Task: estimate the GGA-PBEsol result for Ti2CdO5 [Cmcm, orthorhombic].
Answer: heat of formation -2.55 eV atom⁻¹

Task: estimate the optB88-vdW result for CoRhLaCa [Amm2, orthorhombic] (remark: doubtful: it includes the strain energy of another functional's geometry).
Answer: heat of formation -0.32 eV atom⁻¹